Simulation summary

crystal	case	functional	remark	result
dimer-reconstructed Si(100)-(2×1) surface with each dimer atom capped by one F	etch step (*Si)2(*SiF)SiF + HF(g) → (*Si)2SiF2 + *SiHF (HF breaking the Si-Si dimer bond), surface area of 1.18 nm² per cell	transition-state theory on ωB97M-V//r2SCAN+rVV10	r2SCAN+rVV10 missed its lab check on barriers	log10 of the pseudo-first-order rate constant in s⁻¹ per free site, from the gas at 1 Torr and 25 °C -17.7; log10 of the pseudo-first-order rate constant in s⁻¹ per free site, from the gas at 1 Torr and 250 °C -8.8; log10 of the pseudo-first-order rate constant in s⁻¹ per free site, from the gas at 1 Torr and 600 °C -3.9; common logarithm of the elementary-step rate constant in s⁻¹ at 25 °C, referenced to the adsorbed state -12.8; common logarithm of the elementary-step rate constant in s⁻¹ at 250 °C, referenced to the adsorbed state -1.9; common logarithm of the elementary-step rate constant in s⁻¹ at 600 °C, referenced to the adsorbed state 3.9
low-cristobalite SiO2(101) carrying 4.9 single silanol (≡Si–OH) sites per nm²	etch step (*O)3SiCl + H2O(g) → (*O)2SiCl(OH) + *OH (H2O breaking the Si-O back bond), simulation cell of 1.63 nm²	transition-state theory on HSE06-D3(BJ)//r2SCAN+rVV10 with a ωB97M-V cluster correction	r2SCAN+rVV10 missed its lab check on barriers; a higher saddle may lie on the way	common logarithm of the rate in s⁻¹ per empty site for crossing the barrier from the gas at 1 Torr and 25 °C -17.8; common logarithm of the rate in s⁻¹ per empty site for crossing the barrier from the gas at 1 Torr and 250 °C -9.3; common logarithm of the rate in s⁻¹ per empty site for crossing the barrier from the gas at 1 Torr and 600 °C -4.7; decadic logarithm of the barrier-crossing rate constant in s⁻¹ from the adsorbed state at 25 °C -16.9; decadic logarithm of the barrier-crossing rate constant in s⁻¹ from the adsorbed state at 250 °C -4.5; decadic logarithm of the barrier-crossing rate constant in s⁻¹ from the adsorbed state at 600 °C 2.0